First-principles data

Within r²SCAN, HfZr₉Ga₆O₂ in C2/m (middle dopant pair) is found to have a shortest distance between the two Hf atoms of 4.716 Å.

Within r²SCAN, HfMo₁₁Ge₄ in C2 (middle dopant pair) is found to have a shortest distance between the two Hf atoms of 3.091 Å.